Simulation summary

With DFT (r2SCAN), we obtain for Na₂YF₆ (P6̄2m) a states at the Fermi level of 0.83 per eV per atom.

Calculations on Ca₂CuAl₄Ge₂ (I4/mmm) with DFT (r2SCAN) yield a states at the Fermi level of 0.31 per eV per atom.